Calculated properties

compound & space group & theory & formation energy from the elements [eV/atom] \\
\hline
Pt2LaGeSb & P4/nmm, tetragonal & PET-OMat-S (machine-learned potential) & -0.9 \\